Calculations on rhombohedral cadmium(II) chloride [R-3m] with the Bethe-Salpeter equation (on r2SCAN's bands) yield a total oscillator strength f_tot of the first bright exciton of 0.91 per nm³, an energy of the lowest singlet exciton relative to the lowest triplet of 182.7 meV, a BSE binding energy of the lowest singlet exciton of 0.672 eV and an energy separation from S1 to the first bright excitonic state of 188 meV. Experimentally, CdCl2 (R-3m) has an exciton binding energy of 0.5 eV.
Calculations on tetragonal rhenium nitride tetrachloride [I4] with the Bethe-Salpeter equation (on r2SCAN's bands) yield a total oscillator strength f_tot of the first bright exciton of 3.38 per nm³, an energy of the lowest singlet exciton relative to the lowest triplet of 477.3 meV, a BSE binding energy of the lowest singlet exciton of 0.849 eV and an energy separation from S1 to the first bright excitonic state of 357 meV.